{"formula": "LiSe₃Sn₂", "sg": "Immm", "case": "(1 0 3) slab", "xc": "r2SCAN+rVV10", "γ_surf [J m-2]": 0.36}
{"formula": "Mn4Sb3Te", "sg": "P-6m2", "case": "(11-22) surface", "xc": "r²SCAN", "WF [eV]": 4.47}
{"formula": "V2Mo2C3", "sg": "C2/m", "case": "(201) surface", "xc": "r²SCAN", "WF [eV]": 4.01}
{"formula": "D022 titanium trialuminide", "sg": "I4/mmm", "xc": "r²SCAN", "root-mean-square band velocity at EF [10⁵ m/s]": 5.46, "plasma frequency ωp along a [eV]": 4.54, "ωp,b [eV]": 4.54, "plasma frequency ωp along c [eV]": 4.14}
{"formula": "hexagonal tungsten carbide", "sg": "P6̄m2", "xc": "r²SCAN", "density [g/cm^3]": 15.61, "energy relative to competing phases [meV atom⁻¹]": -172, "cohesive energy [eV/atom]": 7.97, "Fermi-level density of states [per eV per atom]": 0.14, "measured": "density 15.7 g/cm³ (pore-free), cohesive energy 8.31 eV per atom (hexagonal, atomization energy from thermochemical data at 298 K)"}
{"formula": "ZnPo", "sg": "F-43m", "case": "(331) surface", "xc": "r²SCAN", "remark": "may be polar", "γ_surf [J m-2]": 0.36}
{"formula": "CsK2PdF5", "sg": "P4/mbm", "case": "(100) surface", "xc": "r2SCAN+rVV10", "remark": "about 1.0 eV more on a face of like energy", "electron affinity (semilocal DFT) [eV]": 2.84, "ionization energy (IE) calculated with a semilocal XC functional [eV]": 5.62}
{"formula": "CaBi7Zr6O23(OH)", "sg": "P1", "case": "no spin", "xc": "r²SCAN", "density [g/cm^3]": 7.24, "cohesive energy [eV/atom]": 5.63}